Computed values

## MnIr(110) [P4/mmm]/CaCd₂Sb₂(0001) [P-3m1] junction
r²SCAN+rVV10 results
minimum distance across the interface d_min: 2.65 angstrom
interface dipole potential step ΔV: 1.32 eV

## P63/mmc Tl(0001) on P63/mmc MoTe2(0001)
r²SCAN+rVV10 results
remark: this method failed a lab check: work of separation
separation work: 0.545 J/m²

## C2/c Cu6Sn5(110) on Fm-3m TiN(100)
r²SCAN+rVV10 results
separation work: 1.31 J/m²
minimum distance across the interface d_min: 1.94 angstrom
contact potential difference: 1.61 eV

## BaZrO₃(100) [Pm-3m]/PbS(100) [Fm-3m] junction
r²SCAN+rVV10 results
separation work: 1.30 J/m²
minimum distance across the interface d_min: 2.68 angstrom
interface dipole potential step ΔV: -0.285 eV

## HfN(100) [Fm-3m]/CuAu₃(100) [Pm-3m] junction
r²SCAN+rVV10 results
separation work: 2.59 J/m²
minimum distance across the interface d_min: 2.76 angstrom
contact potential difference: -2.89 eV

## Al(100) [Fm-3m]/Y₃Al₅O₁₂(100) [Ia-3d] junction
r²SCAN+rVV10 results
remark: this method failed a lab check: work of separation
separation work: 1.36 J/m²

## YCuO₂(10-10) [P6₃/mmc]/NaYS₂(0001) [R-3m] interface
r²SCAN+rVV10 with HSE06 band edges results
valence band offset (YCuO₂ relative to NaYS₂): -0.606 eV
conduction band offset (YCuO₂ relative to NaYS₂): 0.141 eV

## Ga(001) [Cmce]/HfSe₃(001) [P2₁/m] junction
r²SCAN+rVV10 results
minimum distance across the interface d_min: 2.63 angstrom
interface dipole potential step ΔV: -0.858 eV

## NiSi(001) [Pnma]/BaTiO₃(110) [P4mm] junction
r²SCAN+rVV10 results
minimum distance across the interface d_min: 1.65 angstrom

## P4/mmm CoPt(001) on P42/nmc ZrO2(001), fit 2
r²SCAN+rVV10 results
remark: this method failed a lab check: work of separation
separation work: 1.95 J/m²

## Cu(111) on top of Mg-ended cubic perovskite-type KMgF₃(001)
r²SCAN+rVV10 with HSE06 band edges results
ΦBn: 5.00 eV

## R-3m Sr2NBr(10-14) on P21/c Pb2O3(10-1)
r²SCAN+rVV10 results
separation work: 1.31 J/m²
minimum distance across the interface d_min: 1.48 angstrom
interface dipole potential step ΔV: -1.68 eV

## Co(111) [Fm-3m]/Al(111) [Fm-3m] junction
r²SCAN+rVV10 results
separation work: 3.66 J/m²
minimum distance across the interface d_min: 2.29 angstrom
contact potential difference: 1.16 eV

## P4/mmm K2PdCl4(001) on Fm-3m RbH(100)
r²SCAN+rVV10 with HSE06 band edges results
valence band offset (K₂PdCl₄ relative to RbH): -2.05 eV
conduction band offset (K₂PdCl₄ relative to RbH): -2.90 eV

## ScAuSn(110) [F-43m]/AgAlTe₂(101) [I-42d] junction
r²SCAN+rVV10 results
separation work: 1.20 J/m²
minimum distance across the interface d_min: 2.69 angstrom
interface dipole potential step ΔV: -0.175 eV

## TiN(001) on top of rhombohedral oxyfluoride-type YOF(0001)
r²SCAN+rVV10 results
interface distance d_int: 2.29 angstrom